DFT results

Crystal & Space group & System & Functional & Remark & Result \\
\hline
reaction Ru(Cp)* + H* → Ru* + CpH* on Al-terminated RuAl(100) & - & - & optB88-vdW//rev-vdW-DF2 & this method puts whole depositions too far uphill & energy of reaction with all species adsorbed separately 1.33 eV \\
bare Mo(110) & - & CF3C2H4SH adsorbed, 1.12 nm² cell & transition-state theory on r2SCAN+rVV10 & - & Arrhenius E_des for intact molecular desorption at 250 °C 1.82 eV; lg(A/s⁻¹) for desorption of the undissociated molecule, T = 250 °C 18.5; common logarithm of k_des in s⁻¹ for the molecularly adsorbed species leaving intact at 150 °C -3.2; common logarithm of k_des in s⁻¹ for the molecularly adsorbed species leaving intact at 250 °C 1.0; common logarithm of k_des in s⁻¹ for the molecularly adsorbed species leaving intact at 350 °C 3.8; common logarithm of k_des in s⁻¹ for the molecularly adsorbed species leaving intact at 450 °C 5.8 \\
wurtzite gallium nitride & - & Co interstitial defect (Co_i), charge +1, spin 1, about C3v symmetry, nucleus: N with 4 Ga at 1.96 to 2.00 Å, 2.41 Å from the atom with the most spin, mean of 3 alike & r2SCAN on HSE06 geometries & in a test radical the isotropic part was over 25% off the all-electron value & a_iso(¹⁴N) 10.3 MHz; axial part b of the ¹⁴N hyperfine interaction (A∥ = a_iso + 2b) 1.24 MHz \\
hydroxylated α-Al2O3(0001) slab carrying 15.3 bridging OH groups per square nanometer of surface & - & Cl atom (in BCl; bonded to B) of the adsorbed product of the step O-H* + O-BCl2* → (O)2BCl* + HCl (earlier: BCl3 binds at O-H and loses Cl as HCl), 0.73 nm⁻² coverage & PBEsol ΔSCF on r2SCAN+rVV10 geometries & not checked against measurements; the product may have lower forms & chemical shift ΔEb of the chlorine 2p3/2 binding energy relative to chlorine bonded to boron in BCl3 vapour -2.84 eV \\
Rh(211) with an adlayer of H atoms & - & A = 1.07 nm² & r2SCAN+rVV10//rev-vdW-DF2 & the slab's lower magnetic state isn't used & E_form per adsorbate (mean, 0.9 nm⁻², H2(g) reference) -0.68 eV; E_form per adsorbate (mean, 5.6 nm⁻², H2(g) reference) -0.68 eV; E_form per adsorbate (mean, 9.4 nm⁻², H2(g) reference) -0.62 eV; E_form per adsorbate (mean, 11.2 nm⁻², H2(g) reference) -0.61 eV; E_form per adsorbate (mean, 13.1 nm⁻², H2(g) reference) -0.60 eV; E_form per adsorbate (mean, 16.9 nm⁻², H2(g) reference) -0.59 eV \\
amorphous In-Zn oxide (In:Zn = 1:5) & - & O atom (bonded to 5 Zn; 2.92 Å from the defect) at interstitial H (charge -1; as H on metal; nearest metals Zn at 1.6 Å, In at 2.1 Å, Zn at 2.6 Å, Zn at 3.2 Å and Zn at 3.2 Å) & HSE06 on r2SCAN geometries & such values missed their lab check; a learned potential made the glass; usually not the lowest form at this charge & nuclear quadrupole coupling constant C_Q of ¹⁷O 1.22 MHz \\
the aqueous cleavage of the Si-N bond of Si(OH)3-NHBH2 (a cluster model of SiBN) by F⁻ & - & 3 further explicit waters, etchant at 1 mol/L, associative path & ωB97M-V/SMD//B3LYP-D4 & this method missed its lab check & reactant complex (RC) electronic energy relative to infinitely separated reactants -61.6 kJ/mol; electronic energy of TS1 (Si–F bond formation) relative to the isolated reactants -38.4 kJ/mol; Eel(adduct intermediate) − Eel(separated reactants) -49.7 kJ/mol; relative electronic energy of transition state 2 (Si-N scission and H transfer, separated reactants as zero) 23.5 kJ/mol; electronic energy of the exit-channel complex relative to the separated-reactant asymptote -84.3 kJ/mol \\
In-Ga-Zn oxide (amorphous, 3:1:1 metal atomic ratio) & - & 98 O atoms, pristine structure from quench run 4 & r²SCAN & such values missed their lab check; a learned potential made the glass & avg. ¹⁷O QCC magnitude (C_Q, all sites) 3.34 MHz; mean absolute value of C_Q (e²qQ/h) for ¹⁷O at the 42 sites bound to 3 metal centres 4.41 MHz; mean absolute value of C_Q (e²qQ/h) for ¹⁷O at the 56 sites bound to 4 metal centres 2.53 MHz \\
dissociation step Mo(HBr)N(ad) → MoN(ad) + HBr(ad) on β-Mo2N(001) with mixed Mo/N termination & - & - & r2SCAN+rVV10//rev-vdW-DF2 & this method puts whole depositions too far uphill & energy of reaction with all species adsorbed separately 0.30 eV \\
iridium (Ir) & No. 225 & freestanding 0.39-nm-thick (100)-oriented thin film, 2-atomic-layer film with current flowing along [011] at 300 K & RPBE on rescaled r2SCAN geometries & not checked against measurements; the relaxation wasn't fully converged; functionals differ widely on its moments & ballistic Landauer conductance per unit width at μ − EF = -0.2 eV 11.9 G₀/nm; ballistic Landauer conductance per unit width at μ − EF = -0.1 eV 11.8 G₀/nm; ballistic Landauer conductance per unit width at μ − EF = +0.1 eV 10.3 G₀/nm; ballistic Landauer conductance per unit width at μ − EF = +0.2 eV 10.2 G₀/nm \\
antipolar orthorhombic (Pbca) ZrO2 with Ti on 6.25% of the cation sites & - & clamped to the polar phase's (111) plane at +1% biaxial strain, in its own lowest orientation, one quasi-random Zr30Ti2O64 cell & GGA-PBEsol & not checked against measurements & energy referenced to the polar Pca21 film 0.5 meV per formula unit \\
bare W(110) & - & N atom (bonded to 4 W of the surface) of reacted NO (split into N (on W) and O (on W)), coverage 0.88 per nm² & r2SCAN+rVV10 & other products may be lower & shortest N(adsorbate)–W(surface) bond length 1.95 Å; max. N-W bond length (adsorbate-substrate) 2.63 Å; perpendicular height above the outermost heavy atom of the adsorbate-free substrate 1.1 Å \\
Si(001)-(2×1):H surface, apart from the reacting sites & - & reaction SiHCl3(g) → SiCl3* + H* (dissociative adsorption) at the two atoms of one dimer (bare Si and bare Si), surface supercell of 2.36 nm² & r2SCAN+rVV10 & not checked against measurements & adsorption energy prior to reaction, negative for binding -0.36 eV; ΔE_rxn from the separated reactants to the product -2.56 eV \\
Rb + Rb system (two neutral atoms in free space) & - & classical trajectories on the repulsive branch of the lowest potential curve found, at the stated c.m. energy & scalar-relativistic Hartree-Fock & not checked against measurements & cross section for momentum transfer at an energy of 100 eV 5.55 Å²; cross section for momentum transfer at an energy of 300 eV 3.14 Å²; cross section for momentum transfer at an energy of 1000 eV 1.56 Å²; cross section for momentum transfer at an energy of 3000 eV 0.816 Å² \\
baddeleyite-type hafnium oxide & - & substitutional K impurity at the Hf site (K_Hf), μi = μi(pure element) for every species & rev-vdW-DF2 with HSE06 band edges & not checked against measurements & defect formation energy at mid-gap 8.46 eV; preferred defect charge q with the electron chemical potential at mid-gap -3 e \\
amorphous In-Ga-O with In:Ga = 3:1 & - & O atom (bonded to 2 In and 1 Ga; 3.73 Å from the defect) at interstitial H (charge -1; as H on metal; nearest metals In at 1.8 Å, In at 1.9 Å, Ga at 2.8 Å, Ga at 3.0 Å and Ga at 3.7 Å) & LAK on r2SCAN geometries & such values missed their lab check; a learned potential made the glass; usually not the lowest form at this charge & nuclear quadrupole coupling constant C_Q of ¹⁷O 5.40 MHz \\
aluminum (Al) & No. 225 & [221] tensile deformation with full transverse and shear relaxation & r²SCAN & - & d(Al–Al) (most elongated Al–Al bond, tensile strain ε = 0%) 2.820 Å; d(Al–Al) (most elongated Al–Al bond, tensile strain ε = 1%) 2.845 Å; d(Al–Al) (most elongated Al–Al bond, tensile strain ε = 2.5%) 2.883 Å; d(Al–Al) (most elongated Al–Al bond, tensile strain ε = 5%) 2.949 Å; d(Al–Al) (most elongated Al–Al bond, tensile strain ε = 7.5%) 3.019 Å; d(Al–Al) (most elongated Al–Al bond, tensile strain ε = 10%) 3.096 Å \\
pair of neutral Si and Tl atoms in vacuum & - & lowest-energy electronic state found & scalar-relativistic r2SCAN & - & HOMO level at 1.2 Å separation -5.53 eV; HOMO level at 1.3 Å separation -5.37 eV; HOMO level at 1.4 Å separation -5.24 eV; HOMO level at 1.5 Å separation -5.13 eV; HOMO level at 1.6 Å separation -5.01 eV; HOMO level at 1.8 Å separation -4.78 eV \\
ZnEt2 adsorbed on bare monoclinic ZrO2(-111) & - & adsorbed without dissociation, 0.75/nm² & r2SCAN+rVV10 & - & total Bader charge summed over the adsorbate atoms, net of nuclear charge 0.00 e; adsorption-induced vacuum level shift -0.22 eV \\
perovskite compound SrTiO3 & - & (110) film at -0.5% biaxial strain, space group Cm, pseudocubic axes a ≤ b, single domain at 0 K and fixed strain & r2SCAN+rVV10 with PBEsol's Born charges and ε∞ & this method missed its lab check; functionals disagree on whether it's polar; seems to include a switch that may be irreversible; the cell is polar, so this may be a frozen ferroelectric's response; its symmetry isn't settled; omits the quantum motion that keeps real SrTiO3 non-polar & out-of-plane differential permittivity averaged over fields from −1 to +1 MV/cm 260; induced out-of-plane polarisation at a field of 1 MV/cm, in the stiffer sense 15.38 μC/cm²; energy-storage density W at 1 MV/cm normal to the film in the stiffer sense 5.45 J/cm³ \\
an isolated pair of neutral Fe and Pd atoms & - & lowest electronic state found & scalar-relativistic r2SCAN & - & energy gap between the two lowest electronic configurations found at 0.8 Å 0.81 eV; energy gap between the two lowest electronic configurations found at 0.9 Å 0.69 eV; energy gap between the two lowest electronic configurations found at 1 Å 0.42 eV; energy gap between the two lowest electronic configurations found at 1.1 Å 0.14 eV; energy gap between the two lowest electronic configurations found at 1.2 Å 0.10 eV; energy gap between the two lowest electronic configurations found at 1.3 Å 0.04 eV \\
the gas-phase oxidative addition Ru(dmbd)(CO)2 + NH3 → RuH(dmbd)(NH2)(CO)2 & - & dmbd: 2,3-dimethylbutadiene & r2SCAN-D4//ωB97X-D3(BJ) & the same calculation in ωB97M-V missed its lab check on activation energies & ΔH‡(298 K) relative to separated reactants on the singlet surface 60.5 kJ/mol \\
gas-phase reaction TiCp(OtBu)3 → TiCp(OtBu)2 + OtBu & - & - & r2SCAN-D4//PBE0-D3(BJ) & not checked against measurements & bond dissociation enthalpy, ΔH_298 358.2 kJ/mol \\
Si–Sn bond cleavage in Si(OH)3-SnH3 (a cluster model of SiGeSn) by HF2⁻ in aqueous solution & - & 1 M etchant, 3 more waters treated explicitly, associative channel & B3LYP-D4/C-PCM & this method missed its lab check & free-energy increase ΔG at 25 °C between the two states identified by ωB97M-V as setting the barrier 52.8 kJ/mol \\